* gas-phase dissociative electron attachment e⁻ + InMe2(dmp) → InMe(dmp)⁻ + CH3, dmp: 3-dimethylaminopropyl: CCSD(T)//ωB97X-D3(BJ) (remark: not checked against measurements) thermochemical threshold energy at 0 K 1.94 eV
* the gas-phase ion-pair formation e⁻ + As(NH2)(NHtBu)2 → As(NHtBu)2⁺ + NH2⁻ + e⁻: PBE0-D3(BJ)//ωB97X-D3(BJ) (remark: not checked against measurements) thermochemical threshold energy at 0 K 7.86 eV
* the gas-phase dissociative electron attachment e⁻ + MgCp2(OH2) → MgCp(OH2)⁻ (as loosely held pieces) + Cp: r2SCAN-D4//ωB97X-D3(BJ) (remark: not checked against measurements) thermochemical threshold energy at 0 K 2.51 eV
* gas-phase reaction WOCl4(py) + e⁻ → WCl4(py)⁻ + O, py: pyridine: B2GP-PLYP-D3(BJ)//ωB97X-D3(BJ) (remark: not checked against measurements) thermochemical threshold energy at 0 K 4.29 eV
* gas-phase ion-pair formation e⁻ + AlMe2(NC4H8) → AlMe(NC4H8)⁺ + CH3⁻ + e⁻, ligand: pyrrolidino: B2GP-PLYP-D3(BJ)//ωB97X-D3(BJ) (remark: not checked against measurements) thermochemical threshold energy at 0 K 9.62 eV
* the gas-phase dissociative electron attachment e⁻ + SiEt3Cl → SiEt2Cl⁻ + C2H5: CCSD(T)//ωB97X-D3(BJ) (remark: not checked against measurements) thermochemical threshold energy at 0 K 2.17 eV
* gas-phase dissociative electron attachment e⁻ + PtCl2(cod) → PtCl2⁻ + cod, cod: 1,5-cyclooctadiene: ωB97M-V//ωB97X-D3(BJ) (remark: not checked against measurements; far from the other functionals) thermochemical threshold energy at 0 K -0.29 eV
* the gas-phase dissociative ionization e⁻ + Cr(CO)4(NH3) → Cr(CO)3(NH3) + CO⁺ + 2 e⁻: ωB97M-V//ωB97X-D3(BJ) (remark: not checked against measurements) thermochemical threshold energy at 0 K 15.58 eV
* the gas-phase ion-pair formation e⁻ + Hf(NH2)2(NMe2) → Hf(NH2)2⁻ + NMe2⁺ (rearranged) + e⁻: B2GP-PLYP-D3(BJ)//ωB97X-D3(BJ) (remark: not checked against measurements) thermochemical threshold energy at 0 K 9.52 eV
* gas-phase dissociative ionization e⁻ + Hf(OMe)4(py) → Hf(OMe)3(py)⁺ + OCH3 + 2 e⁻, py: pyridine: B2GP-PLYP-D3(BJ)//ωB97X-D3(BJ) (remark: not checked against measurements) thermochemical threshold energy at 0 K 8.85 eV
* reaction Fe(CO)4(N2)(g) + e⁻ → Fe(CO)3(N2)⁻(g) + CO(g): r2SCAN-D4//ωB97X-D3(BJ) (remark: not checked against measurements; the double hybrid and the other functionals disagree) thermochemical threshold energy at 0 K -0.78 eV
* the gas-phase dissociative ionization e⁻ + Nb(O)Et3 → Nb(O)Et2⁺ + C2H5 + 2 e⁻: r2SCAN-D4//ωB97X-D3(BJ) (remark: not checked against measurements) thermochemical threshold energy at 0 K 8.86 eV
* the gas-phase dissociative ionization e⁻ + MoCl5(OSiMe3) → MoCl5 + OSiMe3⁺ (rearranged) + 2 e⁻: PBE0-D3(BJ)//ωB97X-D3(BJ) (remark: not checked against measurements) thermochemical threshold energy at 0 K 8.53 eV
* gas-phase dissociative electron attachment e⁻ + SnF(hmds) → SnF + hmds⁻, hmds: bis(trimethylsilyl)amido: B2GP-PLYP-D3(BJ)//ωB97X-D3(BJ) (remark: not checked against measurements) thermochemical threshold energy at 0 K 1.14 eV
* gas-phase ion-pair formation e⁻ + CoCp(CO)(thf) → CoCp(thf)⁻ (as loosely held pieces) + CO⁺ + e⁻, thf: tetrahydrofuran: r2SCAN-D4//ωB97X-D3(BJ) (remark: not checked against measurements; a ground state's spin is unsure) thermochemical threshold energy at 0 K 15.82 eV
* reaction La(OAc)3(g) + e⁻ → La(OAc)2⁻(g) + OAc(g): PBE0-D3(BJ)//ωB97X-D3(BJ) (remark: not checked against measurements) thermochemical threshold energy at 0 K 5.44 eV
* gas-phase dissociative electron attachment e⁻ + Se(OH)(OtBu) → Se(OH)⁻ + OtBu: CCSD(T)//ωB97X-D3(BJ) (remark: not checked against measurements) thermochemical threshold energy at 0 K 0.83 eV
* the gas-phase dissociative ionization e⁻ + SbCl2(NEt2) → SbCl2⁺ + NEt2 + 2 e⁻: B2GP-PLYP-D3(BJ)//ωB97X-D3(BJ) (remark: not checked against measurements) thermochemical threshold energy at 0 K 10.73 eV
* gas-phase dissociative ionization e⁻ + MoMe6 → MoMe5⁺ (rearranged) + CH3 + 2 e⁻: CCSD(T)//ωB97X-D3(BJ) (remark: not checked against measurements; a large triples correction) thermochemical threshold energy at 0 K 7.79 eV
* the gas-phase dissociative ionization e⁻ + Pt(CO)3(SMe2) → Pt(CO)3⁺ + Me2S + 2 e⁻: PBE0-D3(BJ)//ωB97X-D3(BJ) (remark: not checked against measurements) thermochemical threshold energy at 0 K 9.12 eV
* the gas-phase dissociative electron attachment e⁻ + LaH(NEtMe)2 → LaH(NEtMe) + NEtMe⁻: PBE0-D3(BJ)//ωB97X-D3(BJ) (remark: not checked against measurements) thermochemical threshold energy at 0 K 2.91 eV
* the gas-phase dissociative ionization e⁻ + BCl2(hfac) → BCl(hfac) + Cl⁺ + 2 e⁻, hfac: hexafluoroacetylacetonato: PBE0-D3(BJ)//ωB97X-D3(BJ) (remark: not checked against measurements) thermochemical threshold energy at 0 K 15.51 eV
* gas-phase dissociative ionization e⁻ + GeH2(NMe2)2 → GeH2(NMe2) + NMe2⁺ (rearranged) + 2 e⁻: B2GP-PLYP-D3(BJ)//ωB97X-D3(BJ) (remark: not checked against measurements) thermochemical threshold energy at 0 K 8.76 eV
* gas-phase dissociative electron attachment e⁻ + Ti(GeH3)(NMe2)3 → Ti(GeH3)(NMe2)2 + NMe2⁻: r2SCAN-D4//ωB97X-D3(BJ) (remark: not checked against measurements) thermochemical threshold energy at 0 K 3.16 eV